| Formula | Case | Method | Remark | Infrared intensity per cell, sum of the two in-plane polarizations [km/mol] |
|---|---|---|---|---|
| OH-terminated α-cristobalite SiO2(101) with 4.9 single Si-OH groups per nm² | band of the O-H stretch of hydrogen-bonded OH bonded to Si (one mode per cell) at the reacting site before the step Al-O-H* + Hf(NMe2)4 → Al-O-Hf(NMe2)3* + HNMe2 (earlier: AlMe3 monomer binds at O-H and loses Me as CH4, then H2O replaces the grafted group's Me with OH, releasing CH4 (twice)), 1.6 nm² per periodic cell | PBEsol | not checked against measurements; rough, from few k-points | 1900 |